Simulation summary

Q: What does r2SCAN give for ordered Zr0.75Ti0.25Zn2 (R3m, No. 160) (+2.25% uniaxial strain along [0001])?
A: The average strain perpendicular to the loading direction is -0.605 %.

Task: estimate the LDA result for wurtzite CdSe (P63mc, No. 186) (at 4 GPa).
Answer: cell length a 4.167 angstrom, length of lattice vector c 6.824 angstrom, calculated density 6.193 g/cm3, average distance from each atom to its closest neighbor 2.554 angstrom, shortest Se–neighbor distance in the first coordination shell 2.554 angstrom and distance from selenium to the furthest atom in its first coordination sphere 2.557 angstrom
Experimentally, CdSe (P63mc) at ambient pressure has a density of 5.653 g/cm³. Experimentally, CdSe (wurtzite, P63mc) at ambient pressure has a = 4.3, c = 7.007 Å.

Q: What does PBEsol give for V3Mn3Sn2 (P-6m2, No. 187) (+0.8% biaxial strain in the (0001) plane)?
A: The net magnetization is 0.4 μ_B/atom.

Q: What does PBE+D3(BJ) give for MoSSe (P63mc, No. 186) (+2.4% biaxial strain in the (0001) plane, other dimensions held)?
A: The lowest q = 0 optical phonon frequency ν_opt (minus sign if imaginary) is 29.55 1/cm.

Task: estimate the LDA result for BaCuSeF (P4/nmm, No. 129) (remark: without LO-TO splitting).
Answer: highest Γ-point phonon frequency 286 1/cm

Q: What does PBEsol give for ordered In1.5Al0.5O3 (R3, No. 146)?
A: The ΔHf is -2.0 eV/atom.

Task: estimate the SevenNet-0+D3(BJ) (machine-learned potential) result for ordered Sn0.5Si0.5O2 (P2, No. 3).
Answer: compression modulus 24 GPa

Q: What does HSE06@PBE give for a 2D slab of As2S3 (on the lattice of As2Se3)?
A: The calculated energy band gap is 1.3 eV.